{"formula": "gaseous Sc(NMe2)2", "case": "name: bis(dimethylamido)scandium", "xc": "ωB97M-V//ωB97X-D3(BJ)", "remark": "not checked against measurements", "adiabatic ionisation potential (AIP) [eV]": 5.26}